When the 90 O atoms in amorphous phase of In-Ga-Zn-O with 2:1:3 cation stoichiometry (pristine structure from quench run 4) is calculated with r²SCAN (remark: not checked against measurements; a learned potential made the glass), the initial-state ⟨ΔE_B⟩ for O 1s (7 sites coordinated by 1 In, 1 Ga and 1 Zn, relative to ⟨E_B⟩ of all O sites) is -0.01 eV, the initial-state ⟨ΔE_B⟩ for O 1s (9 sites coordinated by 1 In, 1 Ga and 2 Zn, relative to ⟨E_B⟩ of all O sites) is 0.27 eV, the mean initial-state 1s binding energy of the 5 O atoms bound to 1 In and 2 Zn minus that of all O atoms is -0.54 eV, the mean initial-state 1s binding energy of the 6 O atoms bound to 1 In and 3 Zn minus that of all O atoms is -0.21 eV and the site-averaged O 1s binding energy shift ΔE_B neglecting final-state effects for the 6 atoms with a first coordination shell of 4 Zn, relative to the overall O average is -0.12 eV.
We ran r²SCAN on the 12 non-hydroxyl O atoms (those within 4 Å of the defect) at interstitial H (charge +1; as a hydroxyl; nearest metals In at 2.5 Å, Zn at 2.5 Å, Zn at 2.6 Å, Zn at 2.8 Å and Zn at 2.8 Å) in amorphous In-Zn-O with In:Zn = 1:5 (remark: not checked against measurements; a learned potential made the glass; includes a lasting rearrangement of the glass; without the cell's charged background, about 0.2 eV higher per unit of positive charge) and found that its site-averaged initial-state O 1s CLBE shift relative to the same sites without the defect is 0.26 eV.
We ran r²SCAN on the 12 O atoms (those within 4 Å of the defect) at an O vacancy (charge +2; the missing O was bonded to 1 Ga and 3 Zn; nearest metals Zn at 2.0 Å, Zn at 2.0 Å, Ga at 2.2 Å, Zn at 2.8 Å and Ga at 3.0 Å) in amorphous phase of In-Ga-Zn-O with 1:3:6 cation stoichiometry (remark: not checked against measurements; a learned potential made the glass; includes a lasting rearrangement of the glass; without the cell's charged background, about 0.2 eV higher per unit of positive charge) and found that its site-averaged initial-state O 1s CLBE shift relative to the same sites without the defect is 0.05 eV.
When the 9 O atoms (those within 4 Å of the defect) at an O vacancy (charge +2; the missing O was bonded to 1 Ga and 2 Zn; nearest metals Zn at 1.8 Å, Zn at 1.8 Å, Ga at 2.9 Å, Zn at 3.1 Å and Zn at 3.5 Å) in amorphous Ga-Zn-O with Ga:Zn = 1:5 is calculated with r²SCAN (remark: not checked against measurements; a learned potential made the glass; without the cell's charged background, about 0.2 eV higher per unit of positive charge), the site-averaged initial-state O 1s CLBE shift relative to the same sites without the defect is 0.20 eV.
When the 12 O atoms (those within 4 Å of the defect) at interstitial H (charge -1; as H on metal; nearest metals In at 1.7 Å, In at 3.0 Å, Ga at 3.1 Å, Ga at 3.3 Å and Ga at 3.6 Å) in amorphous phase of In-Ga-Zn-O with 2:3:1 cation stoichiometry is calculated with r²SCAN (remark: not checked against measurements; a learned potential made the glass; usually not the lowest form at this charge; without the cell's charged background, about 0.2 eV higher per unit of positive charge), the site-averaged initial-state O 1s CLBE shift relative to the same sites without the defect is -0.13 eV.
When the 12 O atoms (those within 4 Å of the defect) at interstitial H (charge -1; as H on metal; nearest metals Ga at 1.6 Å, Ga at 2.5 Å, Zn at 2.7 Å, Ga at 2.8 Å and Zn at 3.0 Å) in amorphous Ga-Zn-O with Ga:Zn = 1:1 is calculated with r²SCAN (remark: not checked against measurements; a learned potential made the glass; usually not the lowest form at this charge; includes a lasting rearrangement of the glass; without the cell's charged background, about 0.2 eV higher per unit of positive charge), the site-averaged initial-state O 1s CLBE shift relative to the same sites without the defect is -0.13 eV.
We ran r²SCAN on the 12 non-hydroxyl O atoms (those within 4 Å of the defect) at interstitial H (charge +1; as a hydroxyl; nearest metals In at 2.5 Å, Ga at 2.6 Å, In at 2.7 Å, In at 2.7 Å and In at 2.7 Å) in amorphous phase of In-Ga-Zn-O with 3:1:1 cation stoichiometry (remark: not checked against measurements; a learned potential made the glass; without the cell's charged background, about 0.2 eV higher per unit of positive charge) and found that its site-averaged initial-state O 1s CLBE shift relative to the same sites without the defect is 0.14 eV.
We ran r²SCAN on the 13 O atoms (those within 4 Å of the defect) at an O vacancy holding one H (charge -1; as H on metal; the missing O was bonded to 4 In; nearest metals In at 1.9 Å, In at 2.2 Å, In at 2.4 Å, In at 2.4 Å and In at 3.4 Å) in amorphous In2O3 (remark: not checked against measurements; a learned potential made the glass; it may ionize in a larger cell; metals trap two of the electrons, and in HSE06 such forms are almost never as stable as charge +1; includes a lasting rearrangement of the glass; without the cell's charged background, about 0.2 eV higher per unit of positive charge) and found that its site-averaged initial-state O 1s CLBE shift relative to the same sites without the defect is 0.03 eV.
We ran r²SCAN on the 14 O atoms (those within 4 Å of the defect) at an O vacancy (charge +2; the missing O was bonded to 1 In and 2 Ga; nearest metals Ga at 2.1 Å, In at 2.2 Å, Ga at 2.6 Å, Ga at 2.8 Å and In at 3.6 Å) in amorphous In-Ga-O with In:Ga = 2:1 (remark: not checked against measurements; a learned potential made the glass; includes a lasting rearrangement of the glass; without the cell's charged background, about 0.2 eV higher per unit of positive charge) and found that its site-averaged initial-state O 1s CLBE shift relative to the same sites without the defect is 0.11 eV.
We ran r²SCAN on the 12 O atoms (those within 4 Å of the defect) at interstitial H (charge -1; as H on metal; nearest metals Ga at 1.7 Å, Ga at 1.8 Å, Ga at 2.7 Å, Ga at 2.9 Å and Zn at 3.2 Å) in amorphous phase of In-Ga-Zn-O with 1:4:1 cation stoichiometry (remark: not checked against measurements; a learned potential made the glass; usually not the lowest form at this charge; without the cell's charged background, about 0.2 eV higher per unit of positive charge) and found that its site-averaged initial-state O 1s CLBE shift relative to the same sites without the defect is -0.25 eV.
We ran r²SCAN on the 12 non-hydroxyl O atoms (those within 4 Å of the defect) at interstitial H (charge +1; as a hydroxyl; nearest metals Ga at 2.5 Å, In at 2.7 Å, Ga at 2.9 Å, In at 3.1 Å and Zn at 3.1 Å) in InGaZnO4 (amorphous, quench rate = 3 K/ps) (remark: not checked against measurements; a learned potential made the glass; without the cell's charged background, about 0.2 eV higher per unit of positive charge) and found that its site-averaged initial-state O 1s CLBE shift relative to the same sites without the defect is 0.11 eV.
When the 11 non-hydroxyl O atoms (those within 4 Å of the defect) at interstitial H (charge -1; as a hydroxyl; nearest metals Zn at 2.3 Å, Zn at 2.6 Å, In at 2.7 Å, In at 2.9 Å and In at 2.9 Å) in amorphous phase of In-Ga-Zn-O with 5:1:6 cation stoichiometry is calculated with r²SCAN (remark: not checked against measurements; a learned potential made the glass; it may ionize in a larger cell; metals trap two of the electrons, and in HSE06 such forms are almost never as stable as charge +1; includes a lasting rearrangement of the glass; without the cell's charged background, about 0.2 eV higher per unit of positive charge), the site-averaged initial-state O 1s CLBE shift relative to the same sites without the defect is 0.00 eV.
We ran r²SCAN on the 18 non-hydroxyl O atoms (those within 4 Å of the defect) at an O vacancy holding two H (charge +2; as one H on metal and a hydroxyl; the missing O was bonded to 2 In and 2 Zn; nearest metals Zn at 1.9 Å, In at 2.1 Å, Zn at 2.6 Å, In at 3.0 Å and In at 3.6 Å) in amorphous In-Zn oxide (In:Zn = 1:1) (remark: not checked against measurements; a learned potential made the glass; without the cell's charged background, about 0.2 eV higher per unit of positive charge) and found that its site-averaged initial-state O 1s CLBE shift relative to the same sites without the defect is -0.01 eV.
We ran r²SCAN on the 11 O atoms (those within 4 Å of the defect) at an O vacancy (charge +2; the missing O was bonded to 1 In and 2 Ga; nearest metals In at 1.9 Å, Ga at 2.0 Å, Ga at 2.6 Å, Ga at 2.7 Å and In at 3.3 Å) in amorphous In-Ga-O with In:Ga = 1:5 (remark: not checked against measurements; a learned potential made the glass; includes a lasting rearrangement of the glass; without the cell's charged background, about 0.2 eV higher per unit of positive charge) and found that its site-averaged initial-state O 1s CLBE shift relative to the same sites without the defect is 0.30 eV.
When the 14 O atoms (those within 4 Å of the defect) at an O vacancy (charge 0; the missing O was bonded to 1 In and 2 Ga; nearest metals Ga at 1.7 Å, In at 1.8 Å, Ga at 2.4 Å, Ga at 3.4 Å and Ga at 3.4 Å) in amorphous In-Ga oxide (In:Ga = 1:2) is calculated with r²SCAN (remark: not checked against measurements; a learned potential made the glass; it may ionize in a larger cell), the site-averaged initial-state O 1s CLBE shift relative to the same sites without the defect is 0.04 eV.